DFT results

Crystal	Case	Theory	Remark	Arrhenius Ea of the reaction from the adsorbed state at 250 °C [eV]	Common logarithm of the forward reaction rate coefficient (per second, from the adsorbed state) at 250 °C	lg(k_rev/s⁻¹), T = 250 °C	Decadic logarithm of the reaction probability per incident molecule at 250 °C
dried amorphous SiO2, with strained, exposed Si and 1.4 free OH per nm²	reaction O-H* + GeCl4 → O-GeCl3* + HCl, 1.45 nm² cell, gas at 10 Pa	transition-state theory on optB88-vdW//r2SCAN+rVV10	r2SCAN+rVV10 missed its lab check on sticking probabilities; one patch of a glass that a learned potential made; the slab has a lower form	1.04	1.5	2.8	-8.4